Calculated properties

DFT (PBEsol) gives orthorhombic ordered SrHf$_{0.5}$Ti$_{0.5}$O$_{3}$ (Amm2) (uniaxial [010] strain of -4.5%) a uniaxial stress (tension positive) of -11.43 GPa.
DFT (PBEsol) gives tetragonal RhCuAl$_{4}$ (I422) (+3.6% [001] uniaxial strain, lateral dimensions fixed) a uniaxial stress (tension positive) of 6.003 GPa.
WC predicts that alpha-CsSnI3 (Pm-3m) (+2.4% uniaxial strain along [111], other dimensions held) has a uniaxial stress (tension positive) of 0.523 GPa.
DFT (PBE) gives monoclinic ordered W$_{0.5}$Mo$_{0.5}$O$_{3}$ (P2$_{1}$/m) (+3% [001] uniaxial strain, lateral dimensions fixed) a uniaxial stress (tension positive) of 5.768 GPa.
r2SCAN meta-GGA gives tetragonal LiLaBi$_{2}$ (P4/nmm) (+1.5% [110] uniaxial strain, lateral dimensions fixed) a uniaxial stress (tension positive) of 1.660 GPa.
DFT (PBE) predicts that orthorhombic ordered Ge$_{1.5}$Si$_{1.5}$N$_{4}$ (Imm2) (uniaxial [100] strain of -3%) has a uniaxial stress (tension positive) of -15.49 GPa.
DFT (PBE) predicts that tetragonal Li$_{2}$PbSn (P4/mmm) (uniaxial [110] strain of +3%) has a uniaxial stress (tension positive) of 1.468 GPa.
DFT-LDA predicts that orthorhombic GeSc$_{2}$SeTe$_{3}$ (Imm2) (uniaxial [010] strain of -3%) has a uniaxial stress (tension positive) of -5.577 GPa.